## Ti2C (dititanium carbide) [Pnma], (1 0 0) surface, slab thickness = 9.9 Å
PBEsol results
theoretical band gap Eg: 0.00 eV

## As1 Fe1 Mn1 [P-62m], (10-10) surface, slab thickness = 21.4 Å
HSE06 results
theoretical band gap Eg: 0.00 eV

## Nb6Cr7 [R-3m]
HISS results
theoretical band gap Eg: 0.00 eV

## ordered AlAs0.4Sb0.6 [Cm]
evGW0@r²SCAN results
theoretical band gap Eg: 1.62 eV

## FePd2Cu [I4/mmm], (100) surface, 3.9 Å film
PBEsol+DMFT results
theoretical band gap Eg: 0.00 eV

## Al3 Mg1 Ru2, (110) slab, roughly 9 angstroms thick, using the ordered phase's crystallographic axes, outermost aluminum atoms replaced by indium
HSE06 results
theoretical band gap Eg: 0.00 eV

## Co1 Ni2 Pt1 [P4mm]
r2SCAN results
theoretical band gap Eg: 0.00 eV

## C1 Cr2 Pd2 [R-3m], (10-11) surface, slab thickness = 4.8 Å
HSE06 results
theoretical band gap Eg: 0.00 eV

## Au12 In1 Sb3 [Fmm2]
HSE03 results
theoretical band gap Eg: 0.00 eV

## O6 Sb1 Y3 [R-3]
PBE0-1/3 results
theoretical band gap Eg: 4.39 eV

## FrKScAgCl6 [F-43m]
r²SCANh results
theoretical band gap Eg: 4.55 eV

## In4GaTe4Se [Imm2], (100) surface, 6.4 Å film
HSE06 results
theoretical band gap Eg: 0.00 eV

## YTi2Ir2 [I4/mmm], (100) surface, 4.2 Å film
HSE06 results
theoretical band gap Eg: 0.00 eV

## YRuZn2 [I4/mmm], (100) surface, 6.0 Å film
HSE06 results
theoretical band gap Eg: 0.00 eV

## Co1 Pt3, (111) slab, ~11 Å thick, outermost Co replaced by Zn
HSE03 results
theoretical band gap Eg: 0.00 eV

## Si1 Ta1 Zr1, (001) slab, film thickness ~7 Å, plane indexed on the ordered lattice
LDA results
theoretical band gap Eg: 0.00 eV

## Cs4Cl3Br [I4/mmm], (100) surface, 3.5 Å film
HSE06 results
theoretical band gap Eg: 5.17 eV

## Ba1 Ir1 O1 Pt1 S5 [P1]
r2SCAN results
remark: doubtful: the gap is so narrow that the bands may be crossed or inverted
theoretical band gap Eg: 0.11 eV

## Co1 Pt1 Zn2 [Fm-3m], (1 1 0) surface, slab thickness = 10.4 Å
HSE06 results
theoretical band gap Eg: 0.00 eV

## B3 V1 [R-3m], (11-20) surface, slab thickness = 4.4 Å
LDA results
theoretical band gap Eg: 0.00 eV

## Cl5 Ni1 Rb2 [I4mm], (1 0 0) surface, slab thickness = 14.1 Å
HSE06 results
theoretical band gap Eg: 1.78 eV

## CuCN2 (copper(II) carbodiimide) [Cmcm], (1 0 0) surface, slab thickness = 7.4 Å
r2SCAN results
theoretical band gap Eg: 0.00 eV

## Mg3 Pd2 Pt1 Y3 [P-62m]
LDA results
theoretical band gap Eg: 0.00 eV

## Sr4Nb3SbO14 [Cm]
HSE06 results
theoretical band gap Eg: 3.85 eV